First-principles data

Within hybrid DFT (HSE06), K<sub>2</sub>Cr<sub>2</sub>HAsO<sub>10</sub> in P3<sub>2</sub>21 is found to have a theoretical band-gap energy of 4.39 eV.
Within DFT (r2SCAN), titanium aluminum carbide (Ti<sub>3</sub>Al<sub>3</sub>C<sub>5</sub>) in P6<sub>3</sub>/mmc is found to have a theoretical band-gap energy of 0.00 eV.
cobalt boride (Co<sub>4</sub>B<sub>3</sub>) in Pnma was studied in DFT (r2SCAN), where its theoretical band-gap energy equals 0.00 eV.
InVTe<sub>2</sub>O<sub>8</sub> in P2<sub>1</sub>/c was studied in hybrid DFT (HSE06), where its theoretical band-gap energy equals 4.09 eV.
Within r²SCAN+rVV10, nickel cobalt niobium selenide (NiCo<sub>2</sub>Nb<sub>4</sub>Se<sub>12</sub>) in C2/m is found to have a theoretical band-gap energy of 0.00 eV.
Within hybrid DFT (HSE06), Ce(CO<sub>3</sub>)<sub>2</sub> in I-42d is found to have a theoretical band-gap energy of 2.54 eV.
indium molybdenum sulfide (InMoS<sub>2</sub>) in P6<sub>3</sub>/mmc was studied in hybrid DFT (HSE06), where its theoretical band-gap energy equals 0.00 eV.
ZnGa2TeSe3 in P1 was studied in hybrid DFT (HSE06), where its theoretical band-gap energy equals 2.19 eV.
Al<sub>2</sub>TeO<sub>6</sub> in Pnnm was studied in hybrid DFT (HSE06), where its theoretical band-gap energy equals 5.02 eV.
sodium manganese plutonium oxide (Na<sub>3</sub>Mn<sub>2</sub>PuO<sub>6</sub>) in C2/m was studied in hybrid DFT (HSE06), where its theoretical band-gap energy equals 1.92 eV.
Within hybrid DFT (HSE06), rubidium samarium thulium selenide (Rb<sub>4</sub>SmTm<sub>3</sub>Se<sub>8</sub>) in R-3m (remark: 4f levels left out) is found to have a theoretical band-gap energy of 2.71 eV.
CsCoCrF6 in C2/m was studied in r²SCAN+U, where its theoretical band-gap energy equals 2.60 eV.
magnesium telluride (MgTe) in P6<sub>3</sub>/mmc was studied in hybrid DFT (HSE06), where its theoretical band-gap energy equals 1.56 eV. Measurements on MgTe (phase not stated) find a band gap of 3.49 eV.
molybdenum oxide (MoO<sub>3</sub>) in Pna2<sub>1</sub> was studied in hybrid DFT (HSE06), where its theoretical band-gap energy equals 3.08 eV. In experiments on MoO3 (Pnma), the optical gap is 3.05 eV (approximate).
Gd<sub>4</sub>Si<sub>2</sub>O<sub>7</sub>S<sub>3</sub> in I4<sub>1</sub>/amd was studied in hybrid DFT (HSE06), where its theoretical band-gap energy equals 3.39 eV.
magnesium ruthenium tantalum oxide (MgRuTaO<sub>6</sub>) in P4<sub>2</sub>nm was studied in hybrid DFT (HSE06), where its theoretical band-gap energy equals 2.38 eV.
magnesium nickel antimonide (MgNi<sub>7</sub>Sb<sub>2</sub>) in I4/mmm was studied in DFT (r2SCAN), where its theoretical band-gap energy equals 0.00 eV.
Cs<sub>7</sub>Ca<sub>4</sub>(N<sub>3</sub>)<sub>15</sub> in P-1 was studied in hybrid DFT (HSE06), where its theoretical band-gap energy equals 5.29 eV.
Within hybrid DFT (HSE06), sodium manganese bromide (NaMn<sub>3</sub>Br<sub>8</sub>) in C2/m is found to have a theoretical band-gap energy of 0.00 eV.
Within hybrid DFT (HSE06), MnMoSe4 in Cm is found to have a theoretical band-gap energy of 0.18 eV.
Y4CoCr3O12 in P-1 was studied in hybrid DFT (HSE06), where its theoretical band-gap energy equals 3.16 eV.
AuGaSe2 in I-42m was studied in hybrid DFT (HSE06), where its theoretical band-gap energy equals 2.18 eV.
Within DFT (r2SCAN), HfTiNb2 in F-43m is found to have a theoretical band-gap energy of 0.00 eV.
Within DFT (r2SCAN), intermetallic Ti<sub>3</sub>Sn in Pmmn is found to have a theoretical band-gap energy of 0.00 eV.
barium europium telluride (Ba<sub>2</sub>EuTe<sub>3</sub>) in P-3m1 was studied in hybrid DFT (HSE06), where its theoretical band-gap energy equals 1.51 eV.
lithium calcium gallium fluoride (LiCaGaF<sub>6</sub>) in P-31c was studied in GW (G0W0@r²SCAN), where its theoretical band-gap energy equals 11.76 eV.
Within r²SCAN+U, Fr<sub>2</sub>CoSiO<sub>4</sub> in Cmc2<sub>1</sub> is found to have a theoretical band-gap energy of 3.13 eV.
Within hybrid DFT (HSE06), WMo<sub>2</sub>Te<sub>4</sub>Se<sub>2</sub> in P3m1 is found to have a theoretical band-gap energy of 0.48 eV.
RbBaTaS4 in Pnma was studied in r²SCAN+rVV10, where its theoretical band-gap energy equals 2.77 eV.
Within hybrid DFT (HSE06), thallium manganese sulfide (TlMn<sub>2</sub>S<sub>4</sub>) in P2/m is found to have a theoretical band-gap energy of 0.00 eV.
intermetallic CrAl<sub>5</sub> in P6<sub>3</sub>22 was studied in DFT (r2SCAN), where its theoretical band-gap energy equals 0.00 eV.
Within hybrid DFT (HSE06), BaSrCu4V4O16 in I-42d is found to have a theoretical band-gap energy of 3.55 eV.